{"formula": "Zn13Al16", "sg": "No. 217", "xc": "r²SCAN", "real part ε_1 of the complex permittivity for 633 nm light": -54, "optical dielectric constant (imaginary part, 633 nm)": 27}
{"formula": "YSc2SnN", "sg": "P4/mmm", "xc": "r²SCAN", "real part ε_1 of the complex permittivity for 633 nm light": 0.22, "optical dielectric constant (imaginary part, 633 nm)": 8.3}
{"formula": "Ag5BiS6", "sg": "No. 12", "xc": "r²SCAN", "real part ε_1 of the complex permittivity for 633 nm light": -0.98, "optical dielectric constant (imaginary part, 633 nm)": 6.6}
{"formula": "BaAl2Ge2", "sg": "No. 139", "xc": "r²SCAN", "real part ε_1 of the complex permittivity for 633 nm light": 20, "optical dielectric constant (imaginary part, 633 nm)": 7.2}
{"formula": "Sc3Zr2Sb3", "sg": "No. 193", "xc": "r²SCAN", "real part ε_1 of the complex permittivity for 633 nm light": 3.8, "optical dielectric constant (imaginary part, 633 nm)": 13}
{"formula": "Pd7Au5", "sg": "No. 12", "xc": "r²SCAN", "real part ε_1 of the complex permittivity for 633 nm light": -8.2, "optical dielectric constant (imaginary part, 633 nm)": 19}
{"formula": "BaPt3GaSi", "sg": "No. 63", "xc": "r²SCAN", "real part ε_1 of the complex permittivity for 633 nm light": 0.30, "optical dielectric constant (imaginary part, 633 nm)": 12}
{"formula": "W2RhPt", "sg": "No. 123", "xc": "r²SCAN", "real part ε_1 of the complex permittivity for 633 nm light": 1.5, "optical dielectric constant (imaginary part, 633 nm)": 37}
{"formula": "Ta5CrMn4", "sg": "No. 123", "xc": "r²SCAN", "real part ε_1 of the complex permittivity for 633 nm light": 17, "optical dielectric constant (imaginary part, 633 nm)": 31}
{"formula": "MgInSn2", "sg": "No. 123", "xc": "r²SCAN", "real part ε_1 of the complex permittivity for 633 nm light": -33, "optical dielectric constant (imaginary part, 633 nm)": 22}
{"formula": "BaRhIn4", "sg": "No. 63", "xc": "r²SCAN", "real part ε_1 of the complex permittivity for 633 nm light": -11, "optical dielectric constant (imaginary part, 633 nm)": 16}
{"formula": "Hf4ZnPN2", "sg": "No. 187", "xc": "r²SCAN", "real part ε_1 of the complex permittivity for 633 nm light": 0.81, "optical dielectric constant (imaginary part, 633 nm)": 21}
{"formula": "VRh4Zn3", "sg": "No. 166", "xc": "r²SCAN", "real part ε_1 of the complex permittivity for 633 nm light": 5.8, "optical dielectric constant (imaginary part, 633 nm)": 46}
{"formula": "ThReB4", "sg": "Cmmm", "xc": "r²SCAN", "real part ε_1 of the complex permittivity for 633 nm light": 9.4, "optical dielectric constant (imaginary part, 633 nm)": 15}
{"formula": "CrCoNiRh", "sg": "Pmmm", "xc": "r²SCAN", "real part ε_1 of the complex permittivity for 633 nm light": -6.3, "optical dielectric constant (imaginary part, 633 nm)": 47}
{"formula": "Ni9AlSb2", "sg": "P4/mmm", "xc": "r²SCAN", "real part ε_1 of the complex permittivity for 633 nm light": -13, "optical dielectric constant (imaginary part, 633 nm)": 24}
{"formula": "PtBeSi", "sg": "No. 62", "xc": "r²SCAN", "real part ε_1 of the complex permittivity for 633 nm light": 12, "optical dielectric constant (imaginary part, 633 nm)": 16}
{"formula": "Sn6As2TeS3", "sg": "C2/m", "xc": "r2SCAN+rVV10", "real part ε_1 of the complex permittivity for 633 nm light": 4.6, "optical dielectric constant (imaginary part, 633 nm)": 31}
{"formula": "La2Rh4Sn3As", "sg": "P-4m2", "xc": "r²SCAN", "real part ε_1 of the complex permittivity for 633 nm light": 1.2, "optical dielectric constant (imaginary part, 633 nm)": 15}
{"formula": "Cu3Ru4O12", "sg": "Im-3", "xc": "r2SCAN+U", "real part ε_1 of the complex permittivity for 633 nm light": 6.8, "optical dielectric constant (imaginary part, 633 nm)": 7.3}
{"formula": "La5BiSb4", "sg": "No. 166", "xc": "r2SCAN+rVV10", "real part ε_1 of the complex permittivity for 633 nm light": 9.5, "optical dielectric constant (imaginary part, 633 nm)": 9.2}
{"formula": "CaCo2Si", "sg": "No. 166", "xc": "r²SCAN", "real part ε_1 of the complex permittivity for 633 nm light": 0.22, "optical dielectric constant (imaginary part, 633 nm)": 15}
{"formula": "Nb12WSn3", "sg": "No. 47", "xc": "r²SCAN", "real part ε_1 of the complex permittivity for 633 nm light": -5.0, "optical dielectric constant (imaginary part, 633 nm)": 28}
{"formula": "HfRhCuZn", "sg": "No. 119", "xc": "r²SCAN", "real part ε_1 of the complex permittivity for 633 nm light": 3.6, "optical dielectric constant (imaginary part, 633 nm)": 25}
{"formula": "Hf4Zr3", "sg": "P63/m", "xc": "r²SCAN", "real part ε_1 of the complex permittivity for 633 nm light": -0.24, "optical dielectric constant (imaginary part, 633 nm)": 29}
{"formula": "MgZrCu2", "sg": "No. 225", "xc": "r²SCAN", "real part ε_1 of the complex permittivity for 633 nm light": -0.59, "optical dielectric constant (imaginary part, 633 nm)": 12}
{"formula": "La8PSe4S3", "sg": "No. 166", "xc": "r2SCAN+rVV10", "real part ε_1 of the complex permittivity for 633 nm light": -1.1, "optical dielectric constant (imaginary part, 633 nm)": 1.9}
{"formula": "La2Cu2SnGe", "sg": "No. 187", "xc": "r²SCAN", "real part ε_1 of the complex permittivity for 633 nm light": 1.7, "optical dielectric constant (imaginary part, 633 nm)": 15}
{"formula": "La6SbAs3P2", "sg": "C2/m", "xc": "r2SCAN+rVV10", "real part ε_1 of the complex permittivity for 633 nm light": 7.9, "optical dielectric constant (imaginary part, 633 nm)": 8.3}
{"formula": "SrLa2Se3", "sg": "No. 164", "xc": "r2SCAN+rVV10", "real part ε_1 of the complex permittivity for 633 nm light": 1.1, "optical dielectric constant (imaginary part, 633 nm)": 2.3}
{"formula": "Sc2VGaC", "sg": "No. 123", "xc": "r²SCAN", "real part ε_1 of the complex permittivity for 633 nm light": 9.6, "optical dielectric constant (imaginary part, 633 nm)": 19}
{"formula": "ScTi2Pt2In3", "sg": "No. 38", "xc": "r²SCAN", "real part ε_1 of the complex permittivity for 633 nm light": 0.38, "optical dielectric constant (imaginary part, 633 nm)": 25}